At the r²SCAN level, Y6CAs2 (P21/c) shows a formation energy of -0.92 eV per atom. At the r²SCAN+rVV10 shifted to the HSE06 gap level, NpAgTlSe3 (Cmcm) shows a RI at 589 nm (along a) of 3.54, a refractive index nb at 589 nm of 3.22 and a real part of the refractive index for E ∥ c at 589 nm of 3.40. According to r²SCAN, ZrFe6Sn6 (P6/mmm) has a d ln M/d ln V of 0.70 and an inverse volume compressibility of 114 GPa. According to r²SCAN, Ba2AgZnSn2 (P-6m2) has an electric field gradient (EFG) Vzz at zinc nuclei of 8.25 ×10²¹ V/m², an asymmetry parameter of the electric field gradient at Zn of 0.00, a magnitude of the Zn quadrupole coupling constant of 24.3 MHz and a highest nuclear quadrupole resonance frequency of zinc of 7.30 MHz. At the r²SCAN level, ZrSrO3 (P4/mbm) shows a magnitude of the Zr quadrupole coupling constant of 1.66 MHz and a highest nuclear quadrupole resonance frequency of zirconium of 0.497 MHz. At the r²SCAN level, Ga2MgCa8 (Immm) shows a 3d-projected local density of states at the Fermi level per eV per calcium atom of 0.40, a 4s-projected local density of states at the Fermi level per eV per gallium atom of 0.011 and a 4p-projected local density of states at the Fermi level per eV per gallium atom of 0.32. At the r²SCAN level, InPt6Cr (P4/mmm) shows a local magnetic moment on Cr of 3.02 μ_B. At the r²SCAN+U level, V4O13P2 (P1) shows a conduction-band effective mass along the [1−10] axis of 0.91 m_0 and an electron effective mass along an axis tilted 15 degrees from [110] of 28 m_0. According to r²SCAN, LaPd4Sn12 (Im-3) has an elastic modulus c11 of 118 GPa, an elastic modulus c12 of 60.6 GPa and an elastic modulus c44 of 12.4 GPa. At the r²SCAN level, ScHf2ZrN4 (P2/m) shows a Hf–N nearest-neighbor distance of 2.24 Å, a Sc–N nearest-neighbor distance of 2.27 Å and a Zr–N nearest-neighbor distance of 2.29 Å. According to r²SCAN, CrTlP2S7 (C2) has an absolute value of the spin moment μS at the Cr site (SOC included) of 2.72 μ_B. At the r²SCAN level, PdCaSr3 (Cm) shows an elastic modulus c44 of 13.1 GPa, an elastic modulus c55 of 8.3 GPa, an elastic modulus c66 of 10.8 GPa, an elastic modulus c15 of 0.0 GPa, an elastic modulus c25 of -2.0 GPa and an elastic modulus c35 of 5.4 GPa. At the r²SCAN+rVV10 level, ScBa3P3 (Pnma) shows a bulk modulus B0 of 38 GPa. At the r²SCAN level, AgCoZr4 (P4/mcc) shows a real part of the dielectric function at 633 nm of -6.3 and an imaginary part of the dielectric function at 633 nm of 18. According to r²SCAN+U+rVV10 shifted to the HSE06 gap, TiPaBr6 (C2/m) has a refractive index nb at 589 nm of 1.95, a refractive index (589 nm, 35° from c) of 2.07 and a refractive index at 589 nm in a direction 54° from the a axis of 2.15. At the r²SCAN level, CuZrF6 (P-1) shows an average Cu Bader charge of 1.49 e, an average Zr Bader charge of 2.90 e and an average F Bader charge of -0.73 e. According to r²SCAN, Ca3BO3P (P63/mmc) has an inverse volume compressibility of 69.3 GPa. According to r²SCAN, SnMoV4 (P4/mmm) has a largest local spin moment inside an integration sphere of 1.67 μ_B. At the r²SCAN level, ZnRu3Y2 (R-3m) shows an avg. Bader vol. (Y) of 14.9 Å³, an avg. Bader vol. (Ru) of 20.6 Å³ and an avg. Bader vol. (Zn) of 15.0 Å³. According to r²SCAN, Sn2CoLa3 (Pnma) has an average La Bader charge of 1.29 e, an average Co Bader charge of -0.75 e and an average Sn Bader charge of -1.56 e. At the r²SCAN level, Be17Hf2 (P63/mmc) shows an elastic modulus c11 of 346 GPa, an elastic modulus c12 of 37.2 GPa, an elastic modulus c13 of 16.3 GPa, an elastic modulus c33 of 370 GPa and an elastic modulus c44 of 153 GPa. According to r²SCAN, Zn5Cu6 (Immm) has a Cu 3d electron count per atom (filled states) of 9.8, a mean energy of the filled copper 3d states measured from the Fermi level of -3.19 eV, a Zn 3d electron count per atom (filled states) of 10 and a mean energy of the filled zinc 3d states measured from the Fermi level of -7.75 eV. At the r²SCAN level, Ti3TaMn2 (P4/mmm) shows a volume of 14.8 Å³/atom. According to r²SCAN, CaZn2As2O8 (P-1) has a Zn 3d electron count per atom (filled states) of 9.9, an occupied Zn 3d band center relative to the valence band maximum of -3.93 eV, an As 4s electron count per atom (filled states) of 0.5, an occupied As 4s band center relative to the valence band maximum of -8.33 eV, an As 4p electron count per atom (filled states) of 1.2 and an occupied As 4p band center relative to the valence band maximum of -4.49 eV. According to r²SCAN, ThVO4Cl (C2/m) has a magnitude of the V quadrupole coupling constant of 6.67 MHz, a highest nuclear quadrupole resonance frequency of vanadium of 1.43 MHz, an electric field gradient (EFG) Vzz at chlorine nuclei of 4.13 ×10²¹ V/m², an asymmetry parameter of the electric field gradient at Cl of 0.51, a magnitude of the Cl quadrupole coupling constant of 8.15 MHz and a highest nuclear quadrupole resonance frequency of chlorine of 4.25 MHz. At the r²SCAN+rVV10 level, LuLiK2Sb2 (Ibam) shows a density of states effective mass for electrons of 2.5 m_0, a 300 K effective density of conduction-band states NC of 9.7e+19 per cm³, an energy of the next conduction band above the lowest one of 0.08 eV, a hole effective mass of 0.82 m_0, a mh* (DOS) of 1.5 m_0 and a Nv at 300 K of 4.7e+19 per cm³. At the r²SCAN level, NbRhIrPt (Pmmm) shows an unscreened free-carrier plasma energy ħω_p of 4.94 eV, a minimum unscreened plasma energy over polarizations of 4.76 eV, an energy of the lowest-lying plasmon of 12.96 eV, an αs (opaque sample) of 38 %, a T_vis of a 10 nm film of 8 % and a bandwidth of hyperbolic dispersion of 0.00 eV. At the r²SCAN level, V2Sn (I4/mmm) shows a Pugh ratio (K/G) of 1.33, a longitudinal sound velocity vL of 5.57 km/s, a transverse acoustic velocity of 3.41 km/s, a Debye-averaged speed of sound of 3.76 km/s, a Debye temperature θD of 441 K and a minimal lattice thermal conductivity (k_min) of 1.1 W m-1 K-1. At the r²SCAN+U level, NiHgSrF6 (P-31c) shows a spontaneous magnetization of 0.17 T. According to r²SCAN, YPd2Cu3 (P6/mmm) has an average Y Bader charge of 1.81 e, an average Pd Bader charge of -0.72 e and an average Cu Bader charge of -0.12 e. At the r²SCAN level, GaIr3W2 (P4/mmm) shows a real part of the dielectric function at 633 nm of 7.7 and an imaginary part of the dielectric function at 633 nm of 30. At the r²SCAN level, AlAuNd (Pnma) shows an avg. Bader vol. (Nd) of 20.5 Å³, an avg. Bader vol. (Au) of 33.1 Å³ and an avg. Bader vol. (Al) of 13.0 Å³.